{"formula": "Zr4PtCu", "sg": "Cmmm", "xc": "PBEsol", "DOS within ~0.2 eV of E_F [states/eV per atom]": 0.734, "Voigt–Reuss–Hill shear modulus [GPa]": 44.95, "E_Hill [GPa]": 121.4, "Drude plasma energy ħω_p averaged over directions [eV]": 3.758, "⟨ρλ⟩ (orientational average) [10⁻¹⁶ Ω m²]": 14.29, "Poisson's ratio from the Hill-averaged bulk and shear moduli": 0.350}
{"formula": "HfTiSe2Te2", "sg": "Pm", "case": "(100)-plane biaxial strain: +1.5%, cell clamped out of plane", "xc": "HSE06+D3(BJ)", "DOS within ~0.2 eV of E_F [states/eV per atom]": 0.158, "strain energy [meV/atom]": 4.338, "average of the two in-plane principal stresses (tension taken as positive) [GPa]": 1.751}
{"formula": "AlGa2Ge", "sg": "P4/mmm", "xc": "OFR2", "DOS within ~0.2 eV of E_F [states/eV per atom]": 0.380}
{"formula": "NbWVC3", "sg": "Amm2", "xc": "LDA", "DOS within ~0.2 eV of E_F [states/eV per atom]": 0.729}
{"formula": "TaNi", "sg": "P4/mmm", "xc": "WC", "DOS within ~0.2 eV of E_F [states/eV per atom]": 0.929, "mean magnitude of the group velocity on the Fermi surface [10⁵ m/s]": 4.537, "Voigt–Reuss–Hill shear modulus [GPa]": 70.51, "E_Hill [GPa]": 192.9, "elastic constant C11 [GPa]": 358.9, "elastic constant C12 [GPa]": 173.3}
{"formula": "Y2ZnAl3", "sg": "P3m1", "case": "in the Y2ZnGa3 lattice", "xc": "HSEsol+SOC", "DOS within ~0.2 eV of E_F [states/eV per atom]": 0.392}
{"formula": "Mg2Rh3In", "sg": "Cmmm", "xc": "PBEsol", "DOS within ~0.2 eV of E_F [states/eV per atom]": 0.405}
{"formula": "YGa2Si2", "sg": "P-3m1", "xc": "AM05", "DOS within ~0.2 eV of E_F [states/eV per atom]": 0.285}
{"formula": "Y3NiAg2", "sg": "P4/mmm", "xc": "WC", "DOS within ~0.2 eV of E_F [states/eV per atom]": 0.735}
{"formula": "TiNb6Ga", "sg": "Amm2", "xc": "HSE03+SOC", "DOS within ~0.2 eV of E_F [states/eV per atom]": 0.969}
{"formula": "MgTiPtCu", "sg": "F-43m", "case": "in the MgTiPtPd lattice", "xc": "HSE12s", "DOS within ~0.2 eV of E_F [states/eV per atom]": 0.630, "mean magnitude of the group velocity on the Fermi surface [10⁵ m/s]": 4.070}
{"formula": "W2RuAg", "sg": "Cmmm", "xc": "HSE06", "DOS within ~0.2 eV of E_F [states/eV per atom]": 0.432}